vdW-DF gives TaNbO<sub>5</sub> [C2] a calculated widest gap near the Fermi level of 2.763 eV and a calculated gap between filled and empty levels of 2.763 eV.

DD-r²SCANH gives neutral thallium on the sodium site (site 2 of 2) in Na<sub>2</sub>TlBiI<sub>6</sub> [R3] (30-atom simulation cell) a calculated widest gap near the Fermi level of 3.449 eV and a calculated gap between filled and empty levels of 3.449 eV.

PBE0-1/3 predicts that a neutral zinc monovacancy in Sr<sub>2</sub>MnZnO<sub>2</sub>S<sub>2</sub> [Cm] (32-atom simulation cell) (remark: doubtful) has a calculated widest gap near the Fermi level of 1.649 eV.

DD-PBE0 gives a titanium-for-scandium substitution in KSc<sub>2</sub>F<sub>7</sub> [Cmmm] (with 25% titanium) (remark: doubtful) a calculated widest gap near the Fermi level of 6.657 eV.

DD-RSH-CAM predicts that SnGeSe4 [P1] has a calculated widest gap near the Fermi level of 2.788 eV and a calculated gap between filled and empty levels of 2.788 eV.

HSE06 gives a boron-for-carbon substitution (next to 4 Si) in TiSi<sub>4</sub>C<sub>5</sub> [Imm2] (1-in-25 replacement) a calculated widest gap near the Fermi level of 1.243 eV and a calculated gap between filled and empty levels of 0.000 eV.

AK13 predicts that a neutral H interstitial in Hg3Zn3S4Se2 [Pmm2] (24-atom cell) has a calculated widest gap near the Fermi level of 0.892 eV and a calculated gap between filled and empty levels of 0.000 eV.

HSE06 gives neutral interstitial copper in LuF<sub>3</sub> [Pm-3m] (32-atom simulation cell) a calculated widest gap near the Fermi level of 1.851 eV, a calculated gap between filled and empty levels of 1.563 eV and a net spin moment of the cell of 1 μB.